Au5HfZn4 (space group No. 123), (110) facet, 8.8 Å thick
functional: HSE12
calculated energy band gap: 0.00 eV